First-principles data

4-atom titanium cluster on the (110) surface of tantalum, most stable structure that is 3D or stands on the surface by r2SCAN+rVV10 (remark: its magnetic state differs between methods) => minimum Ti-Ti interatomic distance in the cluster 2.70 Å, nearest-neighbor distance to a surface Ta atom 2.62 Å, cluster charge by Bader (QTAIM) partitioning 1.50 e, total Hirshfeld spin moment of the cluster 5.7 μB, adhesion energy relative to the free cluster frozen in its supported geometry (positive = bound) 10.78 eV
Ti_3 on NH-terminated TiN(111), NH filling every site of the next N layer, energetically lowest form found, including reactive binding to the surface by r2SCAN+rVV10 (remark: it reacts with the surface, and a lower structure may well be missing; an idealized termination) => minimum Ti-Ti interatomic distance in the cluster 2.83 Å, nearest-neighbor distance to a surface H atom 1.78 Å, cluster charge by Bader (QTAIM) partitioning 5.24 e, total Hirshfeld spin moment of the cluster 0.0 μB, adhesion energy relative to the free cluster frozen in its supported geometry (positive = bound) 15.48 eV